Formula; Space group; System; expt.; Functional; Result
intermetallic Pu2MgRu; I4/mmm; -; -; PBE; "ρ 11.68 g/cm3; decomposition energy ΔE_d (compound minus competing phases) 219 meV atom⁻¹; atomization energy per atom 3.62 eV/atom; density of states at the Fermi level 2.33 per eV per atom"
barium hafnium oxide BaHf2O5; Cmmm; -; -; PBE; "ρ 8.27 g/cm3; decomposition energy ΔE_d (compound minus competing phases) 83 meV atom⁻¹; atomization energy per atom 7.08 eV/atom"
intermetallic Nb2Ni3Al; P63/mmc; -; -; r²SCAN; "ρ 8.06 g/cm3; decomposition energy ΔE_d (compound minus competing phases) 7 meV atom⁻¹; atomization energy per atom 5.44 eV/atom; density of states at the Fermi level 0.94 per eV per atom"
intermetallic TiMo; Cmmm; -; -; r²SCAN; "ρ 7.50 g/cm3; atomization energy per atom 5.23 eV/atom; density of states at the Fermi level 1.35 per eV per atom"
As1 C1 V3; Pnma; -; -; r²SCAN; "ρ 6.61 g/cm3; decomposition energy ΔE_d (compound minus competing phases) 103 meV atom⁻¹; atomization energy per atom 5.42 eV/atom; density of states at the Fermi level 0.71 per eV per atom"
HoIrB2; Pnma; -; -; PBE; "ρ 12.58 g/cm3; decomposition energy ΔE_d (compound minus competing phases) -62 meV atom⁻¹; density of states at the Fermi level 0.15 per eV per atom"
LiCuGa2Se4; Pc; -; -; r2SCAN+rVV10; "ρ 4.92 g/cm3; decomposition energy ΔE_d (compound minus competing phases) 10 meV atom⁻¹; atomization energy per atom 3.62 eV/atom"
rubidium iron beryllium arsenide RbFeBeAs2; Cmme; -; -; r2SCAN+rVV10; "ρ 4.63 g/cm3; atomization energy per atom 3.58 eV/atom"
In1 Se1 Te1 Tl1; Ima2; -; -; rev-vdW-DF2; "ρ 7.11 g/cm3; decomposition energy ΔE_d (compound minus competing phases) 11 meV atom⁻¹"
Cl1 I1 Nb1; P-1; -; -; r2SCAN+rVV10; "ρ 4.79 g/cm3; decomposition energy ΔE_d (compound minus competing phases) 172 meV atom⁻¹; atomization energy per atom 4.09 eV/atom; density of states at the Fermi level 0.00 per eV per atom"
manganese chromium hafnium nitride Mn2CrHf2N5; R-3m; -; -; r2SCAN+rVV10; "ρ 8.52 g/cm3; decomposition energy ΔE_d (compound minus competing phases) 44 meV atom⁻¹; atomization energy per atom 6.07 eV/atom"
As1 Li1 Ni1 O4; Imma; -; -; r2SCAN+U; "ρ 5.03 g/cm3; decomposition energy ΔE_d (compound minus competing phases) 2 meV atom⁻¹"
Fe(OH)F; Pnma; -; -; r2SCAN+U; "ρ 3.85 g/cm3; decomposition energy ΔE_d (compound minus competing phases) -14 meV atom⁻¹"
Br3 Cr1 Te1 V1; C2/m; -; -; r2SCAN+U+rVV10; "ρ 4.94 g/cm3; decomposition energy ΔE_d (compound minus competing phases) 104 meV atom⁻¹; density of states at the Fermi level 0.07 per eV per atom"
trirutile LiFe2F6; P42/mnm; -; -; r²SCAN; "ρ 3.92 g/cm3; decomposition energy ΔE_d (compound minus competing phases) -23 meV atom⁻¹; atomization energy per atom 4.51 eV/atom"
bismuth iron oxide; Pcca; -; BiFeO3 (R3c): density 8.4 g/cm³; r²SCAN; "ρ 7.27 g/cm3; decomposition energy ΔE_d (compound minus competing phases) 3 meV atom⁻¹; atomization energy per atom 4.58 eV/atom"
NaLiPtZn; F-43m; -; -; r²SCAN; "ρ 7.79 g/cm3; atomization energy per atom 2.81 eV/atom; density of states at the Fermi level 0.28 per eV per atom"
tungsten cobalt silicide WCoSi; Pnma; -; -; r²SCAN; "ρ 12.14 g/cm3; atomization energy per atom 6.09 eV/atom; density of states at the Fermi level 0.47 per eV per atom"
Ac4 Mn2 Ni1 O12 Pd1; R-3; -; -; r2SCAN+U; "ρ 9.06 g/cm3; decomposition energy ΔE_d (compound minus competing phases) 26 meV atom⁻¹"
potassium aluminum oxide K5AlO4; P-4m2; no spin; -; r²SCAN; "ρ 2.48 g/cm3; atomization energy per atom 3.70 eV/atom"
rhodium(III) oxide hydroxide; P212121; -; -; r²SCAN; "ρ 6.89 g/cm3; atomization energy per atom 4.38 eV/atom"
Rb7Br9; P2/m; -; -; r²SCAN; "ρ 3.26 g/cm3; decomposition energy ΔE_d (compound minus competing phases) 9 meV atom⁻¹; atomization energy per atom 2.82 eV/atom"
magnesium selenide; P42/mnm; -; "MgSe (phase not stated): cohesive energy 662 kJ/mol (heats of formation); MgSe (rock salt, Fm-3m): density 4.21 g/cm³"; r2SCAN+rVV10; "ρ 3.16 g/cm3; decomposition energy ΔE_d (compound minus competing phases) 53 meV atom⁻¹; atomization energy per atom 3.68 eV/atom"
Fe3 Na4 O8 Sb1; P43212; -; -; r2SCAN+U; "ρ 4.76 g/cm3; decomposition energy ΔE_d (compound minus competing phases) 21 meV atom⁻¹"
intermetallic Ca8Ni; Fm-3m; -; -; PBE; "ρ 1.83 g/cm3; decomposition energy ΔE_d (compound minus competing phases) -5 meV atom⁻¹; atomization energy per atom 2.27 eV/atom; density of states at the Fermi level 0.99 per eV per atom"
Na2IrO3; C2/m; -; -; r2SCAN+rVV10; "ρ 7.13 g/cm3; decomposition energy ΔE_d (compound minus competing phases) 10 meV atom⁻¹; atomization energy per atom 4.47 eV/atom; density of states at the Fermi level 0.14 per eV per atom"
dititanium trioxide; C2/c; -; Ti2O3 (corundum, R-3c): density 4486 kg/m³ (calculated density); r2SCAN+U+rVV10; "ρ 4.49 g/cm3; decomposition energy ΔE_d (compound minus competing phases) 6 meV atom⁻¹"
Rb3CuC4; P63/mmc; -; -; r²SCAN; "ρ 2.84 g/cm3; decomposition energy ΔE_d (compound minus competing phases) 259 meV atom⁻¹; atomization energy per atom 4.35 eV/atom"
TlInCl2; P-1; -; -; r2SCAN+rVV10; "ρ 5.71 g/cm3; decomposition energy ΔE_d (compound minus competing phases) 19 meV atom⁻¹; atomization energy per atom 3.02 eV/atom"
silver lanthanum lutetium sulfide Ag2LaLuS4; P-1; -; -; r²SCAN; "ρ 5.78 g/cm3; decomposition energy ΔE_d (compound minus competing phases) 29 meV atom⁻¹; atomization energy per atom 4.78 eV/atom"
intermetallic CaUSn6; Fm-3m; -; -; PBE; "ρ 7.96 g/cm3; decomposition energy ΔE_d (compound minus competing phases) 2 meV atom⁻¹; atomization energy per atom 3.67 eV/atom; density of states at the Fermi level 0.92 per eV per atom"
barium iron oxide Ba2FeO3; P-3m1; -; -; r2SCAN+U; "ρ 6.27 g/cm3; decomposition energy ΔE_d (compound minus competing phases) 287 meV atom⁻¹"